Computed values

Formula & Theory & Remark & p-type Schottky barrier [eV] \\
\hline
largely disordered NiTa deposited on a-ZrO$_2$, with 7 interfacial O atoms per nm² & r2SCAN with HSE06 band edges & a learned potential made the glass; doubtful & 3.95 \\